Computed values

* Cs1 Si2 Ta8 Te8 [P4/m]: r²SCAN+rVV10 heat of formation -0.67 eV/atom
* Li7CuGa8S16 [P-4]: r²SCAN+rVV10 ρ 3.15 g/cm3, signed distance to the hull of all other phases (positive above) 2 meV atom⁻¹, cohesive energy 3.91 eV/atom
* Zr3Si2C2 [P63/mmc], (10-12) surface: DFT (r2SCAN) (remark: perhaps lowered by a distortion) surface energy γ 1.65 J/m^2
* LaNi2Ir3 [Amm2], (001) surface, no spin: DFT (r2SCAN) surface energy γ 1.90 J/m^2
* B2AsP [Pmc21]: r²SCAN+rVV10 heat of formation -0.28 eV/atom
* Mg1 O6 Pb2 Te1 [R3]: hybrid DFT (HSE06) computed energy band gap 3.97 eV
* Ga2 Mn5 Si1 [I4/mmm], (112) surface: DFT (r2SCAN) workfunction 4.23 eV
* Ga1 Ni7 [Fm3̄m]: DFT (r2SCAN) computed energy band gap 0.00 eV
* La23 Se32 [P1]: DFT (r2SCAN) net spin moment 0.00 μB per atom
* H2 O3 Si2 [Ccc2]: r²SCAN+D4 E_exf per unit area 10.5 meV/Å², exfoliation energy E_exf (dispersion term omitted) 2.6 meV/Å²
* Ba10 O25 V6 [P6̄]: DFT (r2SCAN) mean atomic volume 18.3 Å^3/atom
* Ni26Pt5AuSnGe30B [Pm]: DFT (r2SCAN) heat of formation -0.25 eV/atom
* Ba1 Cu1 Ge1 [P6₃/mmc], (101̄2) surface: DFT (PBEsol) workfunction 3.11 eV
* B8 MgTe: DFT (r2SCAN) ρ 4.79 g/cm3, signed distance to the hull of all other phases (positive above) 58 meV atom⁻¹, cohesive energy 2.99 eV/atom [measured: MgTe (phase not stated): cohesive energy = 2.86 eV per atom (four-coordinate structure); MgTe (wurtzite, P63mc): density = 3.85 g/cm³]
* Al1 Ca1 F1 O4 Sr2 [P4/mbm], (201) surface: DFT (r2SCAN) surface energy γ 1.10 J/m^2
* Co2F5 [C2/c]: r²SCAN+U mean atomic volume 12.0 Å^3/atom
* Cs1 P1 Zn1 [P6₃/mmc], (112̄1) surface: DFT (r2SCAN) surface energy γ 0.34 J/m^2
* Fe2 Si1 Ti1 [Cm]: DFT (r2SCAN) heat of formation -0.43 eV/atom
* Nd4 O5 Te1 [P3̄m1]: hybrid DFT (HSE06) heat of formation -3.18 eV/atom
* Cr1 O5 P1 [P4/n]: DFT (r2SCAN) mean atomic volume 11.5 Å^3/atom
* Sc5HfN4 [C2/m]: DFT (r2SCAN) ρ 5.46 g/cm3, signed distance to the hull of all other phases (positive above) 55 meV atom⁻¹, cohesive energy 6.27 eV/atom, density of states at the Fermi energy 0.33 per eV per atom
* Al2 Ge2 Sr1 [P3̄m1]: DFT (r2SCAN) mean atomic volume 23.1 Å^3/atom
* Ge3 Rb1 Rh4 [P4/mmm]: r²SCAN+rVV10 mean atomic volume 19.7 Å^3/atom
* As7 I1 Sr2 [P2₁3]: DFT (r2SCAN) net spin moment 0.00 μB per atom